Computed values

When the Hf$_{Si}$-v$_{N}$ associate in β-Si$_{3}$N$_{4}$ (charge state -1, at the N site with 3 Si neighbors at 1.73 Å) is calculated with r2SCAN (remark: the vacancy's electrons may be shared out unevenly), the average net Bader charge of 2 silicon atoms at a distance of 2.1 Å from the defect centre is 1.90 e, the Bader partial charge q on one nitrogen atom lying 2.4 Å from the defect center is -2.17 e, the average net Bader charge of 2 nitrogen atoms at a distance of 2.5 Å from the defect centre is -2.15 e, the average net Bader charge of 3 nitrogen atoms at a distance of 2.8 Å from the defect centre is -2.30 e, the average net Bader charge of 2 silicon atoms at a distance of 3.2 Å from the defect centre is 3.08 e and the average net Bader charge of 2 nitrogen atoms at a distance of 3.2 Å from the defect centre is -2.32 e.
We ran r²SCAN on r²SCAN+rVV10 geometries on a surface Si atom (bonded to 4 Ni and Si, and to Ge of the adsorbate; level with the adsorbate-free surface's top heavy atom) beside intact adsorbed GeCl4 on clean (010)-oriented NiSi surface (Pnma convention, b shorter than a and c) (adsorbate coverage of 0.89 per nm²) (remark: the thin slab distorts; the surface is metastable, as it has a lower form; partly dissociated, with a bond stretched by over 18%; at best metastable, as a reacted form is lower) and found that its Bader effective charge of silicon in the ground state is 0.37 e and its atoms-in-molecules (AIM) charge on Si with the core vacancy present and its charge counted is -0.46 e.
We ran r²SCAN on r²SCAN+rVV10 geometries on a Si atom (bonded to 3 Cl, and to Ta of the surface) of intact adsorbed Si2Cl6 on bare cubic TaN(100), distorted (coverage 0.65 per nm²) (remark: the thin slab distorts; the surface is metastable, as it has a lower form; partly dissociated, with a bond stretched by over 18%) and found that its Bader effective charge of silicon in the ground state is 1.48 e, its atoms-in-molecules (AIM) charge on Si with the core vacancy present and its charge counted is 0.79 e and its core-hole-induced increase in the adsorbate's Bader electron count (overestimates CT) is 1.02.
When a Si atom (in Cl3Si; bonded to 3 Cl, and to C of the surface) of reacted SiCl4 (split into Cl3Si (on C and Si) and Cl (on Si)) on clean 4H-SiC (11$\bar{2}$0) (adsorbate coverage of 0.93 per nm²) is calculated with r²SCAN on r²SCAN+rVV10 geometries (remark: other products may be lower), the Bader effective charge of silicon in the ground state is 2.81 e.
When a Si atom (in C3H9O4Si; bonded to H and 2 O, and to O of the surface) of the adsorbed product of the step O-SiHMe(OEt)* + O3 → O-SiH(OEt)(OOOMe)* (earlier: SiHMe(OEt)2 binds at O-H and loses OEt as EtOH) on α-cristobalite SiO$_{2}$(101) slab with single (Q3) silanols at a coverage of 4.9 nm⁻² (adsorbate coverage of 0.61 per nm²) is calculated with r²SCAN on r²SCAN+rVV10 geometries (remark: the product may have lower forms), the Bader effective charge of silicon in the ground state is 3.06 e, the atoms-in-molecules (AIM) charge on Si with the core vacancy present and its charge counted is 3.02 e and the core-hole-induced increase in the adsorbate's Bader electron count (overestimates CT) is 0.22.
We ran r²SCAN on r²SCAN+rVV10 geometries on a surface Si atom (bonded to 3 Si, and to F of the adsorbate; 5.4 Å below the adsorbate-free surface's top heavy atom) beside reacted XeF2 (split into Xe (with no bond to the surface) and 2 × F (on Si)) on Si(111), with one Cl on each top Si atom (coverage 0.87 per nm²) (remark: other products may be lower) and found that its Bader effective charge of silicon in the ground state is 0.44 e and its atoms-in-molecules (AIM) charge on Si with the core vacancy present and its charge counted is -0.42 e.
When silicon diffusing interstitially in W$_{2}$N (No. 141) is calculated with r2SCAN, the silicon Bader net charge in the minimum-energy state is -0.08 e, the local magnetic moment on Si in the most stable configuration is 0 μB, the relaxation volume Ω$_{rel}$ of the lowest-energy state is 22.0 Å3, the closest Si-W contact in the lowest-energy structure is 2.23 Å and the closest Si-N contact in the lowest-energy structure is 2.83 Å.
When Si migration by the interstitial mechanism in Mo2C (Pbcn) (axes a < c < b) is calculated with r2SCAN, the silicon Bader net charge in the minimum-energy state is 0.46 e, the local magnetic moment on Si in the most stable configuration is 0 μB, the relaxation volume Ω$_{rel}$ of the lowest-energy state is 13.7 Å3, the closest Si-C contact in the lowest-energy structure is 2.02 Å and the closest Si-Mo contact in the lowest-energy structure is 2.29 Å.
We ran r²SCAN on r²SCAN+rVV10 geometries on a Si atom (in C5H16NSi, which has no bond to the surface; bonded to 3 C and N) of reacted SiMe3(NMe2) (turned into C5H16NSi (with H from the slab, with no bond to the surface)) on amorphous Ta2O5 with 4.7 OH per nm² (coverage 0.79 per nm²) (remark: one small patch, and a learned potential made the glass; the surface is metastable, as it has a lower form; other products may be lower) and found that its Bader effective charge of silicon in the ground state is 2.83 e, its atoms-in-molecules (AIM) charge on Si with the core vacancy present and its charge counted is 1.99 e and its core-hole-induced increase in the adsorbate's Bader electron count (overestimates CT) is 0.07.
We ran r²SCAN on r²SCAN+rVV10 geometries on a surface Si atom (bonded to 2 Si and Ge, and to Al of the adsorbate; 0.1 Å below the adsorbate-free surface's top heavy atom) beside the adsorbed product of the step Si-H* + AlCl3 → Si-AlCl2* + HCl on H/Si$_{0.5}$Ge$_{0.5}$(100)-(2×1) with two H per dimer, one on each atom (adsorbate coverage of 0.82 per nm²) (remark: one random arrangement of the alloy; the product may have lower forms) and found that its Bader effective charge of silicon in the ground state is -0.53 e and its atoms-in-molecules (AIM) charge on Si with the core vacancy present and its charge counted is -1.43 e.
When a Si atom (in H2ISi; bonded to 2 H and I, and to O of the surface) of reacted SiH2I2 (split into H2ISi (on O and Ti) and I (on Ti)) on pristine (101) facet of anatase TiO$_{2}$ (adsorbate coverage of 0.86 per nm²) is calculated with r²SCAN on r²SCAN+rVV10 geometries (remark: other products may be lower), the Bader effective charge of silicon in the ground state is 2.67 e, the atoms-in-molecules (AIM) charge on Si with the core vacancy present and its charge counted is 1.89 e and the core-hole-induced increase in the adsorbate's Bader electron count (overestimates CT) is 0.31.
When a Si atom (in C4H11NSi; bonded to 2 H and N, and to 3 Mo of the surface) of reacted SiH3(NEt2) (split into C4H11NSi (on Mo) and 2 × H (on Mo)) on Mo(110) (clean surface) (adsorbate coverage of 0.89 per nm²) is calculated with r²SCAN on r²SCAN+rVV10 geometries (remark: other products may be lower), the Bader effective charge of silicon in the ground state is 1.54 e, the atoms-in-molecules (AIM) charge on Si with the core vacancy present and its charge counted is 0.75 e and the core-hole-induced increase in the adsorbate's Bader electron count (overestimates CT) is 1.02.